Simulation summary

LAK on r2SCAN geometries gives an In atom (neighbours O at 2.15, 2.17, 2.20, 2.21, 2.35 and 2.55 Å; H at 2.33 Å; nearest metal Ga at 3.07 Å; 2.15 Å from the defect) at an O vacancy holding one H (charge 0; as H on metal; the missing O was bonded to 1 In and 3 Zn; nearest metals Zn at 1.8 Å, Zn at 1.9 Å, In at 2.1 Å, Zn at 2.3 Å and Zn at 3.4 Å) in amorphous InGaZnO4 of low density (4.75 g/cm³) (remark: a learned potential made the glass; this form is never the stable one in HSE06) a l = 0 component of the spin population in the atom's PAW augmentation sphere of 0.003 electrons, an α minus β p-electron population in the atom's PAW sphere of 0.001 electrons and a n_d↑ − n_d↓ in the atom's PAW sphere of 0.001 electrons.
r2SCAN meta-GGA predicts that an O atom (neighbours Ga at 1.81 Å (which has 3 O), Ga at 1.88 Å (4 O), Ga at 1.97 Å (5 O); 1.96 Å from the defect) at an O vacancy with one H 2.3 Å away (charge 0; as H on metal; the missing O was bonded to 3 Ga; the metals nearest to the vacant site are Ga at 1.6 Å, Ga at 1.7 Å, Ga at 1.9 Å, Zn at 3.2 Å and Ga at 3.3 Å) in amorphous ternary oxide containing gallium and zinc in a mole ratio of 5 to 1 (remark: a learned potential made the glass; this form is never the stable one in HSE06) has a l = 0 component of the spin population in the atom's PAW augmentation sphere of 0.005 electrons and an α minus β p-electron population in the atom's PAW sphere of 0.080 electrons.